At the r2SCAN+U level, sodium plutonium chloride (NaPuCl4) (P4/mmm) shows an EFG Vzz (Na) of -0.13 ×10²¹ V/m², a quadrupole asymmetry parameter for sodium of 0.36, a magnitude of e²qQ/h at the Na site of 0.328 MHz, a highest-frequency Na NQR line of 0.167 MHz, an EFG Vzz (Cl) of -5.09 ×10²¹ V/m² and a quadrupole asymmetry parameter for chlorine of 0.88. According to r²SCAN, MnAl2 intermetallic (Fd-3m) has an EFG Vzz (Mn) of -3.03 ×10²¹ V/m², a quadrupole asymmetry parameter for manganese of 0.55, a magnitude of e²qQ/h at the Mn site of 24.2 MHz and a highest-frequency Mn NQR line of 6.88 MHz.